Computed values

amorphous InGaZnO₄ generated with a cooling rate of 270 K/ps, Ga atom (bonded to 4 O; 3.56 Å from the defect) at an O vacancy holding one H (charge -1; as H on metal; the missing O was bonded to 2 In, 1 Ga and 1 Zn; nearest metals In at 1.9 Å, Ga at 1.9 Å, Zn at 2.0 Å, In at 2.7 Å and Ga at 3.6 Å)
functional: r2SCAN
remark: such values missed their lab check; a learned potential made the glass; it may ionize in a larger cell; metals trap two of the electrons, and in HSE06 such forms are almost never as stable as charge +1
⁷¹Ga quadrupole coupling constant (C_Q): 9.8 MHz
asymmetry parameter η of the electric field gradient tensor: 0.21